Simulation summary

compound, symmetry, system, theory, remark, result
ScTiSnN, "P-3m1, no. 164", -, TPSS, doubtful: it includes the strain energy of another functional's geometry, formation energy from the elements -1.25 eV per atom
In2AlGaP2As2, P1, -, HSE, -, E − E(P2 ordering) 5.651 meV/atom
dry ice (CO2), -, at a pressure of 8 GPa, DFT-LDA, doubtful, direction-averaged hole mass m_h (harmonic mean) 2.493 mₑ
Na2InGaTe4, Pmm2, -, GGA-PBEsol, -, E − E(I-42m ordering) 4.392 meV/atom